DFT results

With GGA-PBEsol, we obtain for LaRuN2 in P4/mmm an electrical resistivity at 300 K of 18.8 μΩ cm.

Calculations on MgIrSb in F-43m with r²SCAN yield an electrical resistivity at 300 K of 15.4 μΩ cm.

Calculations on cubic La3ThAs4 in Pm-3m with GGA-PBEsol yield an electrical resistivity at 300 K of 25.9 μΩ cm.

With r²SCAN, we obtain for cubic CaYCdIn in F-43m an electrical resistivity at 300 K of 20.2 μΩ cm.

With GGA-PBEsol, we obtain for L10 TiGa an electrical resistivity at 300 K of 15.6 μΩ cm.

Calculations on tetragonal Ni3Be2Zn in P4/mmm with r²SCAN yield an electrical resistivity at 300 K of 4.3 μΩ cm.

With GGA-PBEsol, we obtain for rhombohedral HfZr2N3 in R-3m an electrical resistivity at 300 K of 26.0 μΩ cm.

With r²SCAN, we obtain for LuCuZnIn in F-43m an electrical resistivity at 300 K of 10.1 μΩ cm.

With r²SCAN, we obtain for LiSrGa3 in R-3m an electrical resistivity at 300 K of 39.7 μΩ cm.

With GGA-PBEsol, we obtain for tetragonal ZrGeSb in P4/nmm an electrical resistivity at 300 K of 19.5 μΩ cm.

Calculations on hexagonal ZrRuAs in P-62m with r²SCAN yield an electrical resistivity at 300 K of 232.9 μΩ cm.

Calculations on rhombohedral Li2Al5H in R-3m with GGA-PBEsol yield an electrical resistivity at 300 K of 8.8 μΩ cm.

Calculations on MoGeSi in P4/nmm with GGA-PBEsol yield an electrical resistivity at 300 K of 18.5 μΩ cm.

Calculations on cubic SrPdSi in P213 with GGA-PBEsol yield an electrical resistivity at 300 K of 31.4 μΩ cm.

Calculations on tetragonal SrAg2Ge2 in I4/mmm with r²SCAN yield an electrical resistivity at 300 K of 13.2 μΩ cm.

Calculations on trigonal Ta3W2Ir in P-3m1 with GGA-PBEsol yield an electrical resistivity at 300 K of 12.6 μΩ cm.

With GGA-PBEsol, we obtain for Hf3Zr4Zn in P-6m2 an electrical resistivity at 300 K of 136.5 μΩ cm.

With GGA-PBEsol, we obtain for tetragonal SrCu2GeAs in I4mm an electrical resistivity at 300 K of 17.2 μΩ cm.

Calculations on rhombohedral Na3BaSrN in R3m with r²SCAN yield an electrical resistivity at 300 K of 10.3 μΩ cm.

Calculations on cubic NaYTl2 in Fm-3m with r²SCAN yield an electrical resistivity at 300 K of 16.6 μΩ cm.

With r²SCAN, we obtain for rhombohedral LuHfC2 in R-3m an electrical resistivity at 300 K of 8.8 μΩ cm.

With GGA-PBEsol, we obtain for tetragonal LiNiH2 in P4/mmm an electrical resistivity at 300 K of 8.2 μΩ cm.

With r²SCAN, we obtain for BaAlSi in P-6m2 an electrical resistivity at 300 K of 73.3 μΩ cm.

With r²SCAN, we obtain for tetragonal CaNi2Ge2 in I4/mmm an electrical resistivity at 300 K of 18.3 μΩ cm.